Computed values

BaNi2S4 (P21/m) / r²SCAN / mean Bader basin volume (Ba) 25.8 Å³ / mean Bader basin volume (Ni) 13.6 Å³ / mean Bader basin volume (S) 22.4 Å³
Ga$_2$RhZr (Cmcm, No. 63) / r²SCAN / mean Bader basin volume (Zr) 14.6 Å³ / mean Bader basin volume (Rh) 19.9 Å³ / mean Bader basin volume (Ga) 15.6 Å³
In$_3$PaSe$_8$Y$_3$ (R$\bar{3}$m, No. 166) / r²SCAN+rVV10 / mean Bader basin volume (Y) 15.3 Å³ / mean Bader basin volume (In) 29.8 Å³ / mean Bader basin volume (Pa) 21.2 Å³ / mean Bader basin volume (Se) 35.9 Å³
Ag$_3$C$_6$CoN$_6$ (P$\bar{3}$1m, No. 162) / r²SCAN / mean Bader basin volume (Ag) 23.2 Å³ / mean Bader basin volume (Co) 7.7 Å³ / mean Bader basin volume (C) 10.5 Å³ / mean Bader basin volume (N) 20.7 Å³
CoGaHf$_4$ (P4/mcc, No. 124) / r²SCAN / mean Bader basin volume (Hf) 18.1 Å³ / mean Bader basin volume (Co) 19.0 Å³ / mean Bader basin volume (Ga) 21.5 Å³
O$_4$VZn$_2$ (C2/m, No. 12) / r²SCAN+U / mean Bader basin volume (Zn) 9.6 Å³ / mean Bader basin volume (V) 7.0 Å³ / mean Bader basin volume (O) 11.7 Å³
IrPdZr$_2$ (P2$_1$/m, No. 11) / r²SCAN / mean Bader basin volume (Zr) 13.8 Å³ / mean Bader basin volume (Ir) 25.3 Å³ / mean Bader basin volume (Pd) 21.9 Å³
Ag$_2$GaMgSr (Imm2, No. 44) / r²SCAN / mean Bader basin volume (Sr) 20.3 Å³ / mean Bader basin volume (Mg) 8.2 Å³ / mean Bader basin volume (Ag) 29.5 Å³ / mean Bader basin volume (Ga) 28.3 Å³
Cu$_4$K$_2$La$_4$S$_9$ (C2/m, No. 12) / r²SCAN / mean Bader basin volume (K) 20.9 Å³ / mean Bader basin volume (La) 21.0 Å³ / mean Bader basin volume (Cu) 15.7 Å³ / mean Bader basin volume (S) 29.7 Å³
Ba$_2$Co$_5$Cu$_3$O$_{24}$Sr$_6$ (P2, No. 3) / r²SCAN+U / mean Bader basin volume (Ba) 19.4 Å³ / mean Bader basin volume (Sr) 15.1 Å³ / mean Bader basin volume (Cu) 7.3 Å³ / mean Bader basin volume (Co) 6.8 Å³ / mean Bader basin volume (O) 11.5 Å³
K$_3$Te$_4$U (P2/c, No. 13) / r²SCAN+rVV10 / mean Bader basin volume (K) 23.0 Å³ / mean Bader basin volume (U) 22.4 Å³ / mean Bader basin volume (Te) 54.1 Å³
B$_4$HfSc (P6/mmm, No. 191) / r²SCAN / mean Bader basin volume (Sc) 9.4 Å³ / mean Bader basin volume (Hf) 11.4 Å³ / mean Bader basin volume (B) 9.7 Å³
CoGeNi (Pnma, No. 62) / r²SCAN / mean Bader basin volume (Co) 10.9 Å³ / mean Bader basin volume (Ni) 10.9 Å³ / mean Bader basin volume (Ge) 12.7 Å³
BaMg$_4$Si$_3$ (P4/mmm, No. 123) / r²SCAN / mean Bader basin volume (Ba) 26.9 Å³ / mean Bader basin volume (Mg) 7.4 Å³ / mean Bader basin volume (Si) 42.1 Å³
LaRhZnIn3 (Pmma) / r²SCAN / mean Bader basin volume (La) 23.9 Å³ / mean Bader basin volume (Rh) 21.3 Å³ / mean Bader basin volume (Zn) 16.0 Å³ / mean Bader basin volume (In) 23.6 Å³
CoMgSi$_3$ (Cmmm, No. 65) / r²SCAN / mean Bader basin volume (Mg) 6.0 Å³ / mean Bader basin volume (Co) 16.7 Å³ / mean Bader basin volume (Si) 17.7 Å³
W2AlB2 (P4/mbm) / r²SCAN / mean Bader basin volume (W) 15.2 Å³ / mean Bader basin volume (Al) 4.1 Å³ / mean Bader basin volume (B) 9.9 Å³
Cu3GeSe2S2 (Fmm2) / r²SCAN / mean Bader basin volume (Cu) 13.9 Å³ / mean Bader basin volume (Ge) 14.9 Å³ / mean Bader basin volume (Se) 26.3 Å³ / mean Bader basin volume (S) 23.2 Å³
Fe$_5$NbO$_{24}$P$_6$ (P1, No. 1) / r²SCAN+U / mean Bader basin volume (Fe) 8.9 Å³ / mean Bader basin volume (Nb) 8.9 Å³ / mean Bader basin volume (P) 2.8 Å³ / mean Bader basin volume (O) 15.3 Å³
AgBr$_5$I (P$\bar{1}$, No. 2) / r²SCAN+rVV10 / mean Bader basin volume (Ag) 18.4 Å³ / mean Bader basin volume (I) 28.7 Å³ / mean Bader basin volume (Br) 35.7 Å³
La3CSb (P63/mmc) / r²SCAN+rVV10 / mean Bader basin volume (La) 24.7 Å³ / mean Bader basin volume (C) 15.8 Å³ / mean Bader basin volume (Sb) 45.0 Å³
CoFeP$_2$Zr$_4$ (Pm, No. 6) / r²SCAN / mean Bader basin volume (Zr) 14.7 Å³ / mean Bader basin volume (Fe) 18.0 Å³ / mean Bader basin volume (Co) 17.6 Å³ / mean Bader basin volume (P) 20.4 Å³
Co$_2$Ni$_6$W (C2/m, No. 12) / r²SCAN / mean Bader basin volume (W) 13.2 Å³ / mean Bader basin volume (Co) 10.6 Å³ / mean Bader basin volume (Ni) 10.8 Å³
YAg2In (P63/mmc) / r²SCAN / mean Bader basin volume (Y) 16.6 Å³ / mean Bader basin volume (Ag) 23.3 Å³ / mean Bader basin volume (In) 24.4 Å³
La$_2$Si$_3$Zn (Fmmm, No. 69) / r²SCAN / mean Bader basin volume (La) 23.2 Å³ / mean Bader basin volume (Zn) 18.4 Å³ / mean Bader basin volume (Si) 22.1 Å³
As$_3$CuTe$_4$Y$_8$ (R$\bar{3}$m, No. 166) / r²SCAN+rVV10 / mean Bader basin volume (Y) 16.5 Å³ / mean Bader basin volume (Cu) 31.7 Å³ / mean Bader basin volume (As) 34.0 Å³ / mean Bader basin volume (Te) 39.9 Å³
Al$_8$Hf$_2$Ni (P4/mmm, No. 123) / r²SCAN / mean Bader basin volume (Hf) 16.7 Å³ / mean Bader basin volume (Ni) 28.2 Å³ / mean Bader basin volume (Al) 14.6 Å³
Sc4HfN5 (Immm) / r²SCAN / mean Bader basin volume (Sc) 8.7 Å³ / mean Bader basin volume (Hf) 10.7 Å³ / mean Bader basin volume (N) 13.7 Å³
Ba$_2$Te$_3$ (I4$_1$/amd, No. 141) / r²SCAN+rVV10 / mean Bader basin volume (Ba) 28.0 Å³ / mean Bader basin volume (Te) 43.5 Å³
GeLaPt (P$\bar{6}$m2, No. 187) / r²SCAN / mean Bader basin volume (La) 21.5 Å³ / mean Bader basin volume (Pt) 26.5 Å³ / mean Bader basin volume (Ge) 21.0 Å³
Ca$_2$Cu$_2$Zn (C2/c, No. 15) / r²SCAN / mean Bader basin volume (Ca) 15.1 Å³ / mean Bader basin volume (Cu) 23.8 Å³ / mean Bader basin volume (Zn) 25.4 Å³
InRhZn (Cmcm, No. 63) / r²SCAN / mean Bader basin volume (Rh) 18.9 Å³ / mean Bader basin volume (Zn) 12.8 Å³ / mean Bader basin volume (In) 18.3 Å³